First-principles data

Task: estimate the LAK on r2SCAN geometries result for a Zn atom (bonded to 4 O at 1.93 to 2.11 Å) in amorphous In-Ga-Zn oxide (In:Ga:Zn = 5:1:6) (defect-free, quenched sample 2) (remark: such values missed their lab check; a learned potential made the glass).
Answer: quadrupole coupling C_Q of ⁶⁷Zn -21.9 MHz

Q: What does r2SCAN with HSE06 band edges give for a platinum interstitial defect in rhombohedral perovskite LaAlO3 (best-case growth conditions for incorporation, μ_Pt = 0 eV with the elemental standard state as zero) (remark: a lower state may be missing; the defect may not keep this charge in a larger cell; an unsure finite-size correction; not checked against measurements)?
A: The formation energy with Fermi level at valence band top (charge +4) is 2.50 eV.

Q: What does rev-vdW-DF2 give for surface-bound SiFI3 on (10-11)-oriented hexagonal MoSi2 with silicon termination?
A: The zero-point energy change on adsorption is 0.02 eV, the net Bader charge on the adsorbate is 0.02 e, the work function change on adsorption (one adsorbate per 1.07 nm²) is 0.02 eV and the highest harmonic wavenumber of the adsorbate is 857 cm-1.

Task: estimate the DFT (r2SCAN) result for an O atom (bonded to 4 In; 3.95 Å from the defect) at an O vacancy (charge +2; the missing O was bonded to 4 In; nearest metals In at 2.1 Å, In at 2.4 Å, In at 2.5 Å, In at 2.6 Å and Zn at 3.7 Å) in amorphous indium gallium zinc oxide with an atomic ratio of In:Ga:Zn = 5:1:3 (remark: not checked against measurements; a learned potential made the glass; without the cell's charged background, about 0.2 eV higher per unit of positive charge; with the core hole its sign may differ).
Answer: initial-state O 1s binding-energy shift (relative to its element's mean in the defect-free film) 0.48 eV and initial-state O 1s binding-energy shift (relative to the same atom without the defect) 0.24 eV

Q: What does transition-state theory on r2SCAN+rVV10 give for the etch step (*Ge)3GeH + HF(g) + NH3(g) → (*Ge)3GeF + H2(g) + NH3(g) (HF replacing H, with NH3 as the proton's relay) on H-terminated Ge(111) (one H per surface Ge atom) (cell area 1.25 nm²) (remark: this method missed its lab check on barriers)?
A: The log10 of the rate constant of crossing the barrier in s⁻¹ (from the adsorbed state, 25 °C) is -7.8, the log10 of the rate constant of crossing the barrier in s⁻¹ (from the adsorbed state, 250 °C) is 0.5 and the log10 of the rate constant of crossing the barrier in s⁻¹ (from the adsorbed state, 600 °C) is 4.9.

Task: estimate the CCSD(T)//ωB97X-D3(BJ) result for the gas-phase dissociative electron attachment e⁻ + Si(iPr)Cl2 → Si(iPr)Cl + Cl⁻ (remark: not checked against measurements).
Answer: thermochemical threshold energy at 0 K -0.17 eV

Task: estimate the hybrid DFT (HSE06) result for tungsten at the hafnium position neighboring an oxygen vacancy in monoclinic HfO2 (most stable configuration of each charge state) (remark: the supercell may bias an open shell's anisotropy; not checked against measurements).
Answer: lowest principal value of the elastic dipole (positive if it expands the crystal) (charge +1, Fermi level at the valence band top) -9.3 eV, middle principal value of the elastic dipole (positive if it expands the crystal) (charge +1, Fermi level at the valence band top) -8.4 eV and highest principal value of the elastic dipole (positive if it expands the crystal) (charge +1, Fermi level at the valence band top) -2.8 eV

Q: What does DD-PBE0 on HSE06 geometries give for a vacancy of O in monoclinic ZrO2 (space group P21/c) (charge -1, spin 1/2, on the O site with 4 Zr at a mean 2.21 Å, about C1 symmetry, nucleus: Zr with 6 O at 2.10 to 2.29 Å, with the most spin) (remark: not checked against measurements)?
A: The quadrupole coupling eQVzz/h of ⁹¹Zr is -28.8 MHz.